compound, space group, method, result
iron gallium fluoride FeGaF5, Immm, r2SCAN+U, 2p-projected electron count per F site in the occupied bands 5.6; barycentre of the filled part of the F 2p band referenced to the valence band edge Ev -4.79 eV
Fe3Si (triiron silicide), Pm-3m, r²SCAN, 3d-projected electron count per Fe site in the occupied bands 6.8; centre of gravity of the occupied Fe 3d states with respect to the Fermi energy -2.99 eV; 3p-projected electron count per Si site in the occupied bands 3.3; centre of gravity of the occupied Si 3p states with respect to the Fermi energy -4.75 eV
sodium scandium uranium telluride Na3Sc3UTe8, R-3m, r2SCAN+rVV10, 3d-projected electron count per Sc site in the occupied bands 1.7; 6d-projected electron count per U site in the occupied bands 2.5; 5f-projected electron count per U site in the occupied bands 2.9; barycentre of the filled part of the U 5f band referenced to the valence band edge Ev -0.77 eV; 5s-projected electron count per Te site in the occupied bands 1.8; barycentre of the filled part of the Te 5s band referenced to the valence band edge Ev -10.75 eV
Ca2RhCu2, Immm, r²SCAN, 4d-projected electron count per Rh site in the occupied bands 8.9; centre of gravity of the occupied Rh 4d states with respect to the Fermi energy -1.91 eV; 3d-projected electron count per Cu site in the occupied bands 9.8; centre of gravity of the occupied Cu 3d states with respect to the Fermi energy -3.10 eV
C14H10O4S2, C2/c, r2SCAN+rVV10, 2p-projected electron count per C site in the occupied bands 2.6; barycentre of the filled part of the C 2p band referenced to the valence band edge Ev -5.25 eV; 1s-projected electron count per H site in the occupied bands 0.6; barycentre of the filled part of the H 1s band referenced to the valence band edge Ev -6.39 eV; 2p-projected electron count per O site in the occupied bands 4.5; barycentre of the filled part of the O 2p band referenced to the valence band edge Ev -4.77 eV
thallium uranium bromide Tl5U2Br12, C2/m, r2SCAN+U, 6s-projected electron count per Tl site in the occupied bands 2.0; centre of gravity of the occupied Tl 6s states with respect to the Fermi energy -4.01 eV; 6p-projected electron count per Tl site in the occupied bands 0.8; 6d-projected electron count per U site in the occupied bands 2.0; 5f-projected electron count per U site in the occupied bands 3.0; centre of gravity of the occupied U 5f states with respect to the Fermi energy -1.06 eV
hafnium cobalt silicide Hf3Co4Si4, Immm, r²SCAN, 5d-projected electron count per Hf site in the occupied bands 3.3; centre of gravity of the occupied Hf 5d states with respect to the Fermi energy -3.00 eV; 3d-projected electron count per Co site in the occupied bands 7.9; centre of gravity of the occupied Co 3d states with respect to the Fermi energy -2.03 eV; 3p-projected electron count per Si site in the occupied bands 3.0; centre of gravity of the occupied Si 3p states with respect to the Fermi energy -3.85 eV
CaMg6Cu6 intermetallic, Immm, r²SCAN, 3d-projected electron count per Cu site in the occupied bands 9.8; centre of gravity of the occupied Cu 3d states with respect to the Fermi energy -3.10 eV
LaAuOTe, Cmme, r²SCAN, 5d-projected electron count per La site in the occupied bands 1.4; barycentre of the filled part of the La 5d band referenced to the valence band edge Ev -4.10 eV; 4f-projected electron count per La site in the occupied bands 0.2; barycentre of the filled part of the La 4f band referenced to the valence band edge Ev -3.25 eV; 5d-projected electron count per Au site in the occupied bands 9.8; barycentre of the filled part of the Au 5d band referenced to the valence band edge Ev -3.98 eV
Hf7SiO16, P-1, r²SCAN, 5d-projected electron count per Hf site in the occupied bands 1.7; barycentre of the filled part of the Hf 5d band referenced to the valence band edge Ev -3.37 eV; 3p-projected electron count per Si site in the occupied bands 0.9; barycentre of the filled part of the Si 3p band referenced to the valence band edge Ev -4.57 eV; 2p-projected electron count per O site in the occupied bands 5.0; barycentre of the filled part of the O 2p band referenced to the valence band edge Ev -2.43 eV
Sc3SnCN, P-3m1, r²SCAN, 3d-projected electron count per Sc site in the occupied bands 1.7; centre of gravity of the occupied Sc 3d states with respect to the Fermi energy -2.24 eV; 5s-projected electron count per Sn site in the occupied bands 1.5; centre of gravity of the occupied Sn 5s states with respect to the Fermi energy -7.05 eV; 5p-projected electron count per Sn site in the occupied bands 2.9; centre of gravity of the occupied Sn 5p states with respect to the Fermi energy -2.53 eV
rubidium palladium vanadium sulfide Rb2PdVS4, Fddd, r2SCAN+rVV10, 3p-projected electron count per S site in the occupied bands 4.7; centre of gravity of the occupied S 3p states with respect to the Fermi energy -3.01 eV
yttrium bismuth iridium oxide YBiIrO6, P-31c, r²SCAN, 4d-projected electron count per Y site in the occupied bands 1.1; barycentre of the filled part of the Y 4d band referenced to the valence band edge Ev -3.75 eV; 6s-projected electron count per Bi site in the occupied bands 1.8; barycentre of the filled part of the Bi 6s band referenced to the valence band edge Ev -8.77 eV; 6p-projected electron count per Bi site in the occupied bands 1.2; barycentre of the filled part of the Bi 6p band referenced to the valence band edge Ev -4.53 eV
SrMoON2, Pmc21, r²SCAN, 4d-projected electron count per Mo site in the occupied bands 3.7; barycentre of the filled part of the Mo 4d band referenced to the valence band edge Ev -4.39 eV; 2p-projected electron count per O site in the occupied bands 5.0; barycentre of the filled part of the O 2p band referenced to the valence band edge Ev -3.40 eV; 2p-projected electron count per N site in the occupied bands 4.1; barycentre of the filled part of the N 2p band referenced to the valence band edge Ev -2.70 eV
barium gold germanide BaAuGe, P63/mmc, r²SCAN, 4p-projected electron count per Ge site in the occupied bands 3.6; centre of gravity of the occupied Ge 4p states with respect to the Fermi energy -1.91 eV
BaHg4F12, Im-3m, r²SCAN, 5p-projected electron count per Ba site in the occupied bands 6.0; centre of gravity of the occupied Ba 5p states with respect to the Fermi energy -9.81 eV; 5d-projected electron count per Hg site in the occupied bands 9.7; centre of gravity of the occupied Hg 5d states with respect to the Fermi energy -4.67 eV; 2p-projected electron count per F site in the occupied bands 5.7; centre of gravity of the occupied F 2p states with respect to the Fermi energy -2.71 eV
V6MoMn5 intermetallic, Immm, r²SCAN, 3d-projected electron count per V site in the occupied bands 3.9; centre of gravity of the occupied V 3d states with respect to the Fermi energy -1.92 eV; 4d-projected electron count per Mo site in the occupied bands 5.6; centre of gravity of the occupied Mo 4d states with respect to the Fermi energy -2.26 eV; 3d-projected electron count per Mn site in the occupied bands 5.8; centre of gravity of the occupied Mn 3d states with respect to the Fermi energy -2.43 eV
KBa4B3N6, Im-3m, r²SCAN, 2p-projected electron count per N site in the occupied bands 4.4; barycentre of the filled part of the N 2p band referenced to the valence band edge Ev -2.02 eV
Ti5MnGa2 intermetallic, I4/mmm, r²SCAN, 4p-projected electron count per Ga site in the occupied bands 2.6; centre of gravity of the occupied Ga 4p states with respect to the Fermi energy -2.78 eV
K2FeS2F, P-3m1, r²SCAN, 2p-projected electron count per F site in the occupied bands 5.8; barycentre of the filled part of the F 2p band referenced to the valence band edge Ev -4.48 eV
NbV6Mo intermetallic, Amm2, r²SCAN, 4d-projected electron count per Nb site in the occupied bands 4.5; centre of gravity of the occupied Nb 4d states with respect to the Fermi energy -2.09 eV; 3d-projected electron count per V site in the occupied bands 3.9; centre of gravity of the occupied V 3d states with respect to the Fermi energy -1.47 eV; 4d-projected electron count per Mo site in the occupied bands 5.5; centre of gravity of the occupied Mo 4d states with respect to the Fermi energy -2.15 eV
Fe5Pt3 intermetallic, Cmmm, r²SCAN, 3d-projected electron count per Fe site in the occupied bands 6.6; centre of gravity of the occupied Fe 3d states with respect to the Fermi energy -3.08 eV; 5d-projected electron count per Pt site in the occupied bands 9.1; centre of gravity of the occupied Pt 5d states with respect to the Fermi energy -3.86 eV
Eu3Au2 intermetallic, R-3, r²SCAN, 5d-projected electron count per Eu site in the occupied bands 1.5; centre of gravity of the occupied Eu 5d states with respect to the Fermi energy -2.32 eV; 4f-projected electron count per Eu site in the occupied bands 6.9; centre of gravity of the occupied Eu 4f states with respect to the Fermi energy -0.53 eV; 5d-projected electron count per Au site in the occupied bands 9.6; centre of gravity of the occupied Au 5d states with respect to the Fermi energy -4.95 eV
LaMnPoO6, C2/c, r2SCAN+U, 5d-projected electron count per La site in the occupied bands 1.0; barycentre of the filled part of the La 5d band referenced to the valence band edge Ev -3.81 eV; 4f-projected electron count per La site in the occupied bands 0.2; barycentre of the filled part of the La 4f band referenced to the valence band edge Ev -2.76 eV; 3d-projected electron count per Mn site in the occupied bands 4.9; barycentre of the filled part of the Mn 3d band referenced to the valence band edge Ev -3.81 eV